Calculated properties

1. slab model of the orthorhombic Pca21 HfO2 (111) surface (free-standing, 5 cation layers), [001] polar axis, 1×2 in-plane cell, 3 OH⁻ per 90 Å² cell bound to the positive side, each balanced by one H⁺ bound to the negative side: r²SCAN+rVV10 (remark: not checked against measurements; sensitive to the arrangement of H) vacuum level of the positively polarized surface relative to the negatively polarized surface 1.00 eV
2. a-SiO2-coated a-InGaZnO4, O atom (bonded to 2 Ga at 1.81 to 1.85 Å and 2 Zn at 2.18 to 2.27 Å; 3.3 Å from the defect's centre; 3.5 Å into the amorphous InGaZnO4 from the interface) at an O vacancy with added Cl (charge +1; 2.5 Å into the amorphous InGaZnO4 from the interface) in a stack: HSE06 (remark: one small model of the interface; includes a wider rearrangement of the stack) ground-state intrinsic atomic orbital (IAO) charge on the oxygen atom -0.92 e
3. wurtzite GaN in P63mc, F on N's site next to F on N's site, charge +1, spin 1/2, about C1 symmetry, nucleus: N with 4 Ga at 1.94 to 1.95 Å, 1.95 Å from the atom with the most spin: r²SCAN on HSE06 geometries (remark: this charge is never the stable one; in a test radical the isotropic part was over 25% off the all-electron value) ¹⁴N isotropic hyperfine coupling constant 30.1 MHz, dipolar hyperfine coupling T of ¹⁴N (A∥ = A_iso + 2T) 3.39 MHz
4. reaction Sc(Me-amd)3* → Sc(CH3NC(CH3)NCH2)(Me-amd)2* + H* on Al/Sc-terminated Al3Sc(111) precovered with 6.9 CH3 per nm², 2.03 nm² cell, Me-amd: N,N'-dimethylacetamidinate: r²SCAN+rVV10//rev-vdW-DF2 (remark: the same calculation in rev-vdW-DF2 missed its lab check on clean surfaces' barriers) activation energy from the adsorbed reactant 1.61 eV, transition-state energy referenced to the vapor-phase reactant 0.68 eV